{"compound": "zinc-blende ZnS(110) with 1 ML H2S relative to surface Zn, 1/3 ML of it dissociated into SH and H", "system": "reaction S-H* + WF6 → S-WF5* + HF (first ligand exchange), surface supercell of 1.22 nm²", "method": "r2SCAN+rVV10", "remark": "the reference surface relaxed to a lower form", "interatomic distance of the newly created W-S bond in the reaction product [angstrom]": 2.26}